Calculations on Nb4Ge3 (space group Pnma) with r²SCAN yield a volume of 17 A^3/atom.
Calculations on cochromite (Cr2CoO4) with HSE06, on the structure from r2SCAN+U, of the electrons alone, at long wavelengths yield an optical index n of 2.170 and a linear birefringence of 0.000.
Calculations on CoNbTa2P2S2 (space group R3m) with PBEsol yield a modulus of rigidity (G) of 90 GPa and a Young's modulus (Y) of 234 GPa.
Calculations on AlFe4GeSi3 (space group P4mm) with r²SCAN yield a net magnetic moment μ of 0.0 Bohr magnetons per atom.
With r²SCAN, we obtain for LaCoNiIr3 (space group P-6m2) a modulus of rigidity (G) of 81 GPa and a Young's modulus (Y) of 215 GPa.
With r²SCAN, we obtain for Mo3HfO6 (space group P-1) a volume of 12 A^3/atom.
Calculations on PdTi2Hf2 (space group I4/mmm) (compare: mixture) with PBEsol yield a PBEsol equilibrium volume of 17.87 A^3/atom, a formation energy calculated with the PBEsol functional of -0.274 eV atom⁻¹ and a maximum local magnetic moment (PBEsol) of 0.00 μB.
With r²SCAN, we obtain for AgZr2B3 (space group P-3m1) a compression modulus of 164 GPa.
With r2SCAN+U+rVV10, we obtain for CoWO7Se (space group Pmn2_1) a volume of 13 A^3/atom.
Calculations on the SnHgS (100) surface (space group P2_1/m) with r2SCAN+rVV10 yield a surface energy σ of 0.3 J/m².
With r²SCAN, we obtain for Zn3Pd4Co (space group I4/mmm) a volume of 14 A^3/atom.
With r2SCAN+U, we obtain for Cu3WO5 (space group C2/m) a crystal density of 6.12 g cm⁻³ and an energy relative to competing phases of 94 meV/atom.
Calculations on Y2CoTi2N5 (space group Cm) with r²SCAN yield a maximum on-site magnetic moment of 2.02 μB, a magnetization of 0.00 T, an absolute spin polarisation at the Fermi level of 38 % and an E(lowest non-FM order) − E(FM) of -8 meV per magnetic atom.
Calculations on BiGa2SrAs (space group C2/m) with r2SCAN+rVV10 yield a net magnetic moment μ of 0.0 Bohr magnetons per atom.
With r²SCAN, we obtain for CuSrC (space group P-1) a crystal density of 4.86 g cm⁻³, an energy relative to competing phases of 44 meV/atom, an atomisation energy per atom of 4.51 eV atom⁻¹ and a DOS(E_F) of 0.22 per eV per atom.
With r²SCAN, we obtain for TbFe2SiC (space group Cmcm) a volume of 14 A^3/atom.